{"formula": "O diffusion along the Σ11 (332)[1-10] symmetric tilt grain boundary in bcc Mo", "xc": "DFT-r2SCAN", "remark": "this method missed its lab check", "segregation energy from its most stable site in bulk Mo (negative if bound) [eV]": -2.60}